DFT results

According to r2SCAN, Ni3Co3Fe (R3) has a magnetic moment per atom of 1.46 μ_B/atom. In the lab, SnCdCu2Te4 (I-42m) shows a density of 6.127 g/cm³ (stannite, 300 K, X-ray). At the r2SCAN+rVV10 level, stannite SnCdCu2Te4 shows a mass density of 6.07 g/cm^3, a decomposition energy (negative if stable) of 12 meV atom⁻¹ and an E_coh per atom of 3.13 eV per atom. At the the study of adsorption in HSE06 (starting from r2SCAN's structures) level, the (001) surface of Hf3NiGe3 (C2/m) (slab: large) shows an E_ad of S using HSE06 of -2.19 eV. According to r2SCAN, the (101) surface plane of ordered Ag2MgGe0.875Si0.125O4 (I-4) (remark: may be polar) has a γ_surf of 0.96 J m-2. According to r2SCAN+rVV10, AlNd5Se4 (I4/m) has a mass density of 6.49 g/cm^3, a decomposition energy (negative if stable) of 1 meV atom⁻¹ and a D(E_F) of 0.34 per eV per atom. According to HSEsol, ordered AgIn0.9375Al0.0625SeS (C2) has a mean atomic volume of 25.2 Å³ per atom. At the r2SCAN+U level, MnP4O11 (P-1) (remark: the magnetic order is undecided) shows a magnetic moment per atom of 0.00 μ_B/atom. According to r2SCAN, In4Ba (I4/mmm) has a magnetic moment per atom of 0.00 μ_B/atom.